DFT results

r²SCAN predicts that tetragonal MoReSi₄ in P4/mmm has a net moment of 0.00 μB/atom. r2SCAN+U gives tetragonal Ca₁₀NiCr₉O₄₀ in I-4m2 a net moment of 0.00 μB/atom. r²SCAN gives hexagonal RbHf₇Nb₂N₁₀ in P-6m2 a volume of 12.1 Å³/atom. r²SCAN predicts that tetragonal BaPa₃N₃Te in P4/nmm has a bulk modulus of 68 GPa. r²SCAN gives Zn8Ti12N9 in P-1 a bulk modulus of 156 GPa. RPBE predicts that the (001) surface of Cu2NiIn in Pmmn (slab: large) has an adsorption energy of H by RPBE of -0.19 eV, an adsorption energy of S by RPBE of -1.13 eV and an adsorption energy of H less that of S by RPBE of 0.93 eV. r²SCAN predicts that a (210)-oriented surface of cubic double perovskite Sr₂FeMoO₆ has a surface energy of 1.23 J/m2. r2SCAN+D4 predicts that triclinic Bi₃Sb₂I₅F₁₀ in P-1 has a computed least direct gap of 3.02 eV and a computed band gap with spin-orbit coupling of 1.92 eV. r²SCAN predicts that a (100)-oriented surface of monoclinic MnCoGe₂ in P2₁ has a surface energy of 0.96 J/m2. r2SCAN+rVV10 predicts that a (211)-oriented surface of tetragonal Ag₂CdGeS₄ in I-4 has a surface energy of 0.61 J/m2. r2SCAN, against HSE06's band edges gives interstitial H in LaB3O6 in C2/c a defect's donor level, below the conduction-band bottom of 3.72 eV, a defect's acceptor level, above the valence-band top of 3.67 eV, a defect's deepest level, from the nearer band edge of 3.67 eV and a formation energy of interstitial H⁺ at the valence-band top, from H2 gas of -1.89 eV. r²SCAN gives a (211)-oriented surface of cubic AcSCl in F-43m a surface energy of 0.61 J/m2. r2SCAN+rVV10 predicts that Si4B6O17 in C2 has a volume of 19.6 Å³/atom. r²SCAN predicts that tetragonal V₃O₇ in I4/mmm has an elongation of the equilibrium shape of 2.37, a flatness of the equilibrium shape of 1, a share of the equilibrium shape on its main form of face of 81 %, a mean surface energy of the equilibrium shape of 0.48 J/m² and a formation energy of a 5 nm particle of -2.473 eV per atom. r²SCAN predicts that monoclinic Ru₃Rh in C2/m has a volume of 13.5 Å³/atom. HSE gives monoclinic Sc₂Ge₂O₇ in C2/c a computed band gap of 6.31 eV.